DFT results

formula  symmetry  case  functional  remark  result
La₂Ir₄GeSi₃  P4̄m2  -3.6% equibiaxial strain in (001), other strain components zero  DFT-r2SCAN  -  total energy per atom referenced to zero strain 63.73 meV per atom; mean in-plane stress (negative in compression) -17.13 GPa
intermetallic Y₆PdIn₂  P6̄2m  -  LAK  -  DOS within ~0.2 eV of EF 1.341 states/eV per atom
aluminum sulfide (Al₃S₂)  R3̄m  constrained to the Al₃Se₂ lattice  DFT-PBEsol  -  DOS within ~0.2 eV of EF 0.211 states/eV per atom; elastic stiffness c11 67.35 GPa; elastic stiffness c12 15.60 GPa; elastic stiffness c13 25.30 GPa; elastic stiffness c33 -26.45 GPa; elastic stiffness c44 29.33 GPa
barium gallium hafnium oxide (BaGa₂HfO₆)  R3̄  -  MACE-MPA-0+D3(BJ) (machine-learned potential)  -  V/N 15 Å³ per atom
chromium titanium zirconium nitride (CrTi₂ZrN₄)  R3m  -  DFT-PBEsol  -  DOS within ~0.2 eV of EF 0.336 states/eV per atom; electron spin polarization in an energy window around EF -18.45 %; highest spin magnetic moment among all atomic sites 2.122 Bohr magnetons
Rb2VCl2Br4  I4/mmm  spins 120° spiral  DFT-PBEsol  -  calculated Eg 0.0 eV
In₃GaPAs₃  P3m1  +1.5% equibiaxial strain in (0001), other strain components zero  DFT-PBEsol  -  total energy per atom referenced to zero strain 5.011 meV per atom; mean in-plane stress (negative in compression) 2.035 GPa
copper gallium aluminum oxide (Cu₂GaAlO₄)  P3̄m1  -  DFT-PBEsol  doubtful: two programs disagree under PBEsol  orientationally averaged effective hole mass (harmonic average) 3.143 m₀
Sc3WN4  P2/c  -  DFT-r2SCAN  -  theoretical density 7.156 g/cm³; avg. NN distance rNN 2.179 Å; lattice parameter a 5.461 Å; length of lattice vector b 6.279 Å; length of lattice vector c 5.371 Å; lattice angle β of the conventional cell 109.2 degrees
BaCo3Cu2  P6/mmm  -  DFT-PBEsol  -  lowest Γ-point phonon frequency excluding acoustic modes (imaginary reported as negative) 77.47 cm^-1
intermetallic Fe₃Ir₂PdNi₆  Pmm2  constrained to the Fe₃Co₂PdNi₆ lattice  TM  -  magnetic moment per atom 1.1 μB per atom
SrCu₂SiS₄  P4̄2c  -  DFT-PBEsol  doubtful  electron band mass 0.27 m₀